crystal & space group & system & functional & remark & activation energy for diffusion with a frozen-in vacancy concentration [eV] \\
\hline
HfN & No. 225 & Mg diffusion by exchange with a vacancy, on Hf's site, paired with a vacancy of Hf & r2SCAN & this method missed its lab check & 4.42 \\
RhAl & Pm-3m & Fe migration by the vacancy mechanism, on Rh's site, paired with a vacancy of Rh & RPBE on r²SCAN geometries & the same calculation in r2SCAN missed its lab check; an upper bound & 3.50 \\
IrSi & No. 62 & K diffusion by exchange with a vacancy, on Si's site, paired with a vacancy of Si, axes b < a < c & PBEsol on r²SCAN geometries & the same calculation in r2SCAN missed its lab check; the whole cell distorts, so it may depend on the cell's size; may not be converged with the cell's size; an upper bound & 0.39 \\
Mo₃Si & No. 223 & Ni diffusion by exchange with a vacancy, on Mo's site, paired with a vacancy of Mo & r2SCAN & this method missed its lab check; an upper bound & 1.72 \\
WC & No. 187 & Pd diffusion by exchange with a vacancy, on C's site, paired with a vacancy of C & optB86b-vdW on r²SCAN geometries & the same calculation in r2SCAN missed its lab check; an upper bound & 2.84 \\
TiAl₃ & No. 139 & Nb diffusion by exchange with a vacancy, starting from Nb on Al's site and a vacancy of Al, whose lowest pair has Nb moved to Ti's site & optB86b-vdW on r²SCAN geometries & the same calculation in r2SCAN missed its lab check & 0.96 \\
NbAl₃ & No. 139 & Sn diffusion by exchange with a vacancy, on Al's site, paired with a vacancy of Al & r2SCAN & this method missed its lab check & 0.71 \\
Ti₂CN & No. 141 & Sb–vacancy pair moving on the Ti sublattice, an ordered alloy & r2SCAN & this method missed its lab check & 3.99 \\
RuTi & No. 221 & Y diffusion by exchange with a vacancy, starting from Y on Ru's site and a vacancy of Ru, whose lowest pair has Y moved to Ti's site & optB86b-vdW on r²SCAN geometries & the same calculation in r2SCAN missed its lab check; a structure wasn't relaxed in its final electronic state; may not be converged with the cell's size; an upper bound & 3.28 \\
ScAl & No. 221 & Co diffusion by exchange with a vacancy, on Al's site, paired with a vacancy of Al & RPBE on r²SCAN geometries & the same calculation in r2SCAN missed its lab check; the whole cell distorts, so it may depend on the cell's size; an upper bound & 2.27 \\
ZrB₂ & No. 191 & In diffusion by exchange with a vacancy, on Zr's site, paired with a vacancy of Zr & r2SCAN & this method missed its lab check; may not be converged with the cell's size & 5.06 \\
AuAl₂ & No. 225 & Rh diffusion by exchange with a vacancy, on Al's site, paired with a vacancy of Al & optB86b-vdW on r²SCAN geometries & the same calculation in r2SCAN missed its lab check & 0.75 \\
RuSi & Pm-3m & Nb migration by the vacancy mechanism, on Ru's site, paired with a vacancy of Ru & PBEsol on r²SCAN geometries & the same calculation in r2SCAN missed its lab check; may not be converged with the cell's size; an upper bound & 3.41 \\